PET-OMat-S (machine-learned potential) gives a neutral Zn vacancy (site 4 of 4) in Zn2SSe (Pmc21) (32-atom cell, from the pure elements) an E_form of 3.4 eV.
r2SCAN gives the (110) facet of tetragonal Cu4Ni5Co (P4/mmm, #123) (3.5 Å film) an E_surf of 2.2 J/m2.
r2SCAN gives a neutral Na vacancy in a sheet of NaTaOCl4 (28-atom cell, from the pure elements) an E_form of 5.1 eV.
HLE17 predicts that Cl on the O site in cubic CdBa2PoO6 (Fm-3m, #225) (1 in 24) has a calculated max. energy gap near E_F of 2.199 eV and a calculated HOMO-LUMO gap of 0.000 eV.